DFT (r2SCAN) run on L10 AuCu (space group P4/mmm), -1% uniaxial strain along [110] finished: average DOS within approximately ±0.2 eV of the Fermi level = 0.286 states/eV per atom, mean carrier speed at the Fermi energy = 9.793 10⁵ m/s, strain energy = 0.293 meV per atom, applied uniaxial stress (σ > 0 for tension) = -0.684 GPa
PBEsol+DMFT run on Ru (space group No. 166) finished: largest long-lived d-shell local moment in the paramagnetic state = 0.115 μ_B, largest instantaneous d-shell moment m_inst = 1.589 μ_B, ratio of the quasiparticle effective mass to the band mass = 1.191
DFT-PBEsol run on GaAl7N8 (space group Cmmm), -2% biaxial strain in the (001) plane finished: computed lowest direct bandgap = 3.697 eV
DFT-PBEsol run on ordered In0.5Al0.5Sb (space group No. 115), -1.6% biaxial strain parallel to (001) (remark: without LO-TO splitting) finished: highest-frequency Γ mode without LO–TO splitting = 326 cm^-1
HSE06+D3 run on BaSeSO6 (space group R3), -0.8% biaxial strain in the (0001) plane (remark: without LO-TO splitting) finished: highest-frequency Γ mode without LO–TO splitting = 1264 cm^-1
DFT (r2SCAN) run on SrAl2C2 (space group No. 164) finished: lowest optical phonon frequency at Γ (imaginary shown as negative) = 144.9 cm^-1, average κ_L at room temperature = 21.29 W m⁻¹ K⁻¹, lattice thermal conductivity perpendicular to the c axis at room temperature = 24.61 W m⁻¹ K⁻¹, lattice contribution to the c-axis thermal conductivity at room temperature = 14.64 W m⁻¹ K⁻¹, κ_l,avg (300 K, no isotope scattering) = 21.48 W m⁻¹ K⁻¹
SevenNet-l3i5 (machine-learned potential) run on VFeCoGe (space group No. 216) finished: formation energy = -0.26 eV/atom
DFT (r2SCAN) run on Pd2AuSn (space group No. 225) finished: average DOS within approximately ±0.2 eV of the Fermi level = 0.365 states/eV per atom, mean carrier speed at the Fermi energy = 10.02 10⁵ m/s